Task: estimate the r2SCAN+rVV10 result for HfGeS (P4/nmm).
Answer: calculated energy band gap 0.00 eV

Q: What does r2SCAN give for C14 HfOs2?
A: The calculated energy band gap is 0.00 eV.
Experiment gives it a band gap of 0 eV (C14, a metal, no gap).

Task: estimate the r2SCAN+rVV10 result for TlCl3 (Cmcm).
Answer: calculated energy band gap 1.85 eV

Task: estimate the r2SCAN result for ErYRh2 (Fm-3m) (remark: 4f levels left out).
Answer: calculated energy band gap 0.00 eV

Q: What does GW (G0W0@r2SCAN) give for BaSiO3 (R-3m)?
A: The calculated energy band gap is 6.37 eV.

Q: What does r2SCAN+rVV10 give for rock-salt LaP?
A: The calculated energy band gap is 0.00 eV.

Task: estimate the an optimally tuned hybrid with spin-orbit coupling result for ThBrF3 (Pnma).
Answer: calculated energy band gap 7.14 eV

Task: estimate the HSE06 result for Zn3AsI3 (Amm2).
Answer: calculated energy band gap 2.33 eV

Q: What does HSE06 give for Cs2LiSbCl6 (Fm-3m)?
A: The calculated energy band gap is 3.74 eV.

Task: estimate the HSE06 result for gasparite-(La) (LaAsO4).
Answer: calculated energy band gap 6.39 eV

Task: estimate the r2SCAN result for Zr2Si2AsTe (P4/nmm).
Answer: calculated energy band gap 0.00 eV

Task: estimate the HSE06 result for Cu3PaSe4 (P-43m).
Answer: calculated energy band gap 1.30 eV

Q: What does HSE06+D3 give for Bi2CdO4 (R-3m)?
A: The calculated energy band gap is 3.09 eV.

Task: estimate the r2SCAN result for La3Tl5 (Cmcm).
Answer: calculated energy band gap 0.00 eV

Task: estimate the HSE06 result for SnS2 (P42/nmc).
Answer: calculated energy band gap 2.04 eV
In experiments on SnS2 (P-3m1), the band gap is 2.22 eV (single crystal, n-type, grown by chlorine vapor transport).

Q: What does HSE06 give for CsSbO3 (R-3)?
A: The calculated energy band gap is 4.11 eV.

Task: estimate the r2SCAN+rVV10 result for CsCu2NbTe4 (Pma2).
Answer: calculated energy band gap 1.16 eV

Q: What does HSE06 give for SmZnPO (R-3m) (remark: 4f levels left out)?
A: The calculated energy band gap is 1.89 eV.

Task: estimate the HSE06 result for BaCu2O2 (I41/amd).
Answer: calculated energy band gap 2.60 eV

Task: estimate the HSE06 result for HfP2S6 (Fdd2).
Answer: calculated energy band gap 3.15 eV

Task: estimate the r2SCAN+rVV10 result for Hf3Rh4Cd2 (I4/mmm).
Answer: calculated energy band gap 0.00 eV

Task: estimate the PBE result for ThNi2 (I4/mmm).
Answer: calculated energy band gap 0.00 eV

Q: What does PBEsol give for Th2ZrIr3Sn3 (Amm2)?
A: The calculated energy band gap is 0.00 eV.

Q: What does HSE06 give for RbSbF6 (R-3)?
A: The calculated energy band gap is 7.76 eV.